* Ni2SeTe (space group R3m): optB88-vdW D(E) averaged from about 0.2 eV below to about 0.2 eV above E_F 0.717 states/eV per atom, average band velocity magnitude at E_F 4.499 10⁵ m/s